We ran DFT-r2SCAN on In(Sn) in Sn12SrNa10 in I-43m (site fraction 1/24) (remark: doubtful) and found that its substitutional energy is 0.74 eV.

When Si substituting for As (site 2 of 2) in In4P2AsSb in Cm (1 in 4) is calculated with DFT (LDA) (remark: doubtful: it includes the strain energy of another functional's geometry), the substitutional energy is 1.35 eV.

We ran PET-OMat-S (machine-learned potential) on Ga(Zn) (site 2 of 2) in ZnHgCdS3 in Pmm2 (site fraction 1/4) and found that its substitutional energy is 0.50 eV.

When Si(As) (4-fold site) in NiCoLaAs2 in Cmme (site fraction 1/12) is calculated with DFT (LDA) (remark: doubtful: it includes the strain energy of another functional's geometry), the substitutional energy is 0.15 eV.

We ran rVV10 on Cd(Bi) (next to 3 Bi) in Bi3Te2S in P-3m1 (site fraction 1/18) and found that its substitutional energy is 0.88 eV.

When Bi(Pb) (next to 3 S and 3 Se) in Pb4S2SeTe in R-3m (site fraction 1/16) is calculated with DFT-HSE06 (remark: doubtful: it includes the strain energy of another functional's geometry), the substitutional energy is 1.24 eV.

When Nb substituting for Sn in alpha-Sn in Fd-3m (1 in 32) is calculated with r2SCAN+SOC (remark: doubtful: it includes the strain energy of another functional's geometry), the substitutional energy is 3.24 eV.

When Zn(Ga) (site 6 of 7) in Ga7P6As in R3m (site fraction 1/21) is calculated with DFT-r2SCAN, the substitutional energy is 0.89 eV.